Computed values

amorphous Si₃N₄ surface terminated with 4.3 NH₂ and 4.3 NH per nm², etch step (*N)SiF3 + HF(g) + NH3(g) → *NH + NH3(g) + SiF4(g) (HF breaking the last Si-N back bond, with NH3 as the proton's relay; once the site has reacted with 2 HF), at the Si atom initially coordinated to three F at 1.57, 1.58 and 1.59 Å and one N at 1.68 Å, breaking the 1.68 Å bond, 1.16 nm² supercell / r2SCAN+rVV10 (remark: its edge-sharing tetrahedra may be unusually reactive; one patch of a glass that a learned potential made; one site of one small amorphous model; the reference surface relaxed to a lower form; the surface is metastable, as it has a lower form) / zero-point correction to the reaction energy (from the separated reactants to the separated products) 0.09 eV
vitreous Ta₃N₅, reaction Ta-N + HCl → Ta-Cl + H-N of one molecule with one Ta-N bond, for cleavage of one 2 Å bond selected for a low transition-state energy, where the attacked Ta has 5 N neighbors and the departing N has 3 Ta neighbors, with angles of 113° and 137° to the bond at that N / r2SCAN+rVV10 (remark: a learned potential made the glass; other bonds change too; the molecule splits at another bond first; the attacked bond doesn't fully break) / zero-point correction to the reaction energy (from the free gas and the empty glass) 0.16 eV
otherwise H-covered Ge(001)-2×1, reaction Cl* + H* → HCl(g) (recombinative desorption) at neighbouring atoms of two dimers in one row (Ge-Cl and Si-H), 2.56 nm² cell / r2SCAN+rVV10 / zero-point correction to the reaction energy (to the separated products) -0.07 eV
W(110) with 0.9 Cl per nm² on its terrace, etch step *WCl2 + *Cl → WCl3(g) (the W is an adatom, and takes Cl from the terrace), 1.13 nm² cell / r2SCAN+rVV10 (remark: the open-shell product is less sure) / zero-point correction to the reaction energy (to the separated products) -0.04 eV